1. Mg2Y in I41/amd: LDA electronic density of states near the Fermi level (within about 0.4 eV) 1.036 states/eV per atom
2. NaCl-type hafnium carbide, substitutional Rh on the Hf site (RhHf), substituted fraction x = 1/16: PBEsol+U electronic density of states near the Fermi level (within about 0.4 eV) 0.239 states/eV per atom
3. La4Pt3Ag in No. 25, substitutional Pb on the Ag site (PbAg), substituted fraction x = 1/4: PBEsol electronic density of states near the Fermi level (within about 0.4 eV) 0.758 states/eV per atom
4. L12 TiPt3, substitutional Ir on the Pt site (IrPt), substituted fraction x = 1/24: r2SCAN electronic density of states near the Fermi level (within about 0.4 eV) 0.556 states/eV per atom
5. Sr2MgPt4Ga3 in P-4m2, neutral Ga vacancy (8-fold site), 40-atom cell: WC electronic density of states near the Fermi level (within about 0.4 eV) 0.428 states/eV per atom
6. RhNi in I41/amd, neutral Ni vacancy, 36-atom cell: BEEF-vdW electronic density of states near the Fermi level (within about 0.4 eV) 1.668 states/eV per atom
7. Hf4IrZn3 in Pmmm, neutral N interstitial, 32-atom cell: HSE06 electronic density of states near the Fermi level (within about 0.4 eV) 0.379 states/eV per atom
8. Ba3CaMg4 in P4/mmm, Mn substituting for Mg (9-fold site), 1 in 16: PBEsol electronic density of states near the Fermi level (within about 0.4 eV) 0.982 states/eV per atom, spin polarization ratio near the Fermi energy -4.96 %, total magnetization of the cell 4.504 μB, largest atomic spin magnetic moment 4.404 μB
9. Cr3Si-type Nb3Pt, substitutional Pd on the Nb site (PdNb), substituted fraction x = 1/24: PBEsol electronic density of states near the Fermi level (within about 0.4 eV) 0.988 states/eV per atom
10. CrZn6 in I4/mmm, Al substituting for Zn (site 1 of 2), 1 in 24: HSEsol electronic density of states near the Fermi level (within about 0.4 eV) 0.255 states/eV per atom, spin polarization ratio near the Fermi energy -3.58 %, total magnetization of the cell 0.298 μB, largest atomic spin magnetic moment 3.314 μB
11. La3Sn4Bi in No. 140, substitutional Sb on the Bi site (SbBi), substituted fraction x = 1/4: r2SCAN+SOC electronic density of states near the Fermi level (within about 0.4 eV) 0.535 states/eV per atom
12. NiSn2 in No. 62: PBEsol electronic density of states near the Fermi level (within about 0.4 eV) 0.488 states/eV per atom